{"formula": "GeSn2", "sg": "P-3m1", "xc": "PET-OMat-S (machine-learned potential)", "average volume per atom [Å3/atom]": 32.4}
{"formula": "ordered In₂Se₀.₅S₀.₅", "sg": "No. 166", "case": "P = 1 GPa", "xc": "OFR2", "N(E) within ~0.4 eV of E_F [states/eV per atom]": 0.339}
{"formula": "Na2TlAsO4", "sg": "I-42m", "xc": "RPA@r2SCAN", "formation energy [eV per atom]": -1.72}
{"formula": "Fe₇Ge", "sg": "No. 139", "xc": "RPA@PBEsol", "remark": "doubtful: it includes the strain energy of another functional's geometry", "formation energy [eV per atom]": -0.07}
{"formula": "ordered Ta₀.₅Nb₀.₅Rh₃", "sg": "No. 123", "case": "biaxially strained by -1.5% in the (001) plane", "xc": "HSE06 hybrid DFT", "computed band gap [eV]": 0.00}
{"formula": "TaPd₂Ni", "sg": "No. 139", "xc": "r2SCAN meta-GGA", "bulk modulus B_0 [GPa]": 235}
{"formula": "Al₄Se₄BrClI₂", "sg": "No. 1", "xc": "PBEsol+D3(BJ)", "computed band gap [eV]": 1.87}
{"formula": "Mg3Hg5S8", "sg": "R3m", "xc": "MACE-MPA-0 (machine-learned potential)", "single-crystal elastic constant C44 [GPa]": 13.76, "polycrystalline Poisson's ratio ν (Hill average)": 0.358, "aggregate compressional wave velocity V_P [km/s]": 3.680, "transverse wave speed c_T in a polycrystalline solid [km/s]": 1.732, "elastic-constant Debye temperature T_D [K]": 196.7}
{"formula": "Pt9LiAg2", "sg": "P-3m1", "case": "-1.6% biaxial strain in the (0001) plane", "xc": "r2SCAN meta-GGA", "average volume per atom [Å3/atom]": 15.0}
{"formula": "MgTcF6", "sg": "R-3", "case": "at 5 GPa", "xc": "DFT (PBEsol)", "remark": "doubtful: the average over energy may be far from the value at the Fermi level itself, and can even change the other way", "N(E) within ~0.2 eV of E_F [states/eV per atom]": 1.924}
{"formula": "SnGe5Se6", "sg": "P2/m", "xc": "PET-OMat-S (machine-learned potential)", "formation energy [eV per atom]": -0.24}
{"formula": "CaPtPdGe₂", "sg": "No. 119", "xc": "DFT (PBEsol)", "remark": "without LO-TO splitting", "highest optical phonon frequency at Γ [cm⁻¹]": 244}
{"formula": "HfZrGe2O8", "sg": "P-42m", "xc": "r2SCAN meta-GGA", "average volume per atom [Å3/atom]": 10.6}
{"formula": "RuMo5Cu2", "sg": "P-6m2", "xc": "HSE06 hybrid DFT", "N(E) within ~0.2 eV of E_F [states/eV per atom]": 0.684}
{"formula": "Ta₃Nb₂CrC₆", "sg": "No. 156", "xc": "r2SCAN meta-GGA", "formation energy [eV per atom]": -0.59}
{"formula": "ZrTi3Ge2", "sg": "Fmm2", "case": "+2.4% uniaxial strain along [100]", "xc": "r2SCAN meta-GGA", "N(E) within ~0.2 eV of E_F [states/eV per atom]": 0.577, "strain energy [meV/atom]": 6.260, "longitudinal stress in uniaxial tension (+) or compression (−) [GPa]": 4.703}